Simulation summary

r²SCAN molecular dynamics predicts that the recoil ejection of HfF from the surface of a-HfO2 with OH at 6.7 per nm², then fluorine-substituted (F for OH, 1.7 per nm²) (one trajectory at 0 K in a 1.19 nm² cell, HfF recoiling as a unit along the outward normal with 17.91 eV, with 5 Hf-O bonds to the surface and Hf 3.22 Å under the highest atom, departing fragment: kicked atoms with clinging ligands, less any broken away) (remark: may be off, as the trajectory didn't conserve energy well; a learned potential made the glass) has a local magnetic moment of the ejected fragment (atomic spheres) at 133.3 fs of 0.00 μB, a local magnetic moment of the ejected fragment (atomic spheres) at 164.43 fs of 0.00 μB, a local magnetic moment of the ejected fragment (atomic spheres) at 198.84 fs of 0.00 μB, a local magnetic moment of the ejected fragment (atomic spheres) at 236.04 fs of 0.00 μB, a local magnetic moment of the ejected fragment (atomic spheres) at 272.04 fs of 0.00 μB and a local magnetic moment of the ejected fragment (atomic spheres) at 305.04 fs of 0.00 μB.